## scheelite-type PbWO4 [I41/a]
DD-r²SCANH with spin-orbit coupling results
smallest vertical gap relative to the band gap Eg, both from DD-r2SCANH: 0.12 eV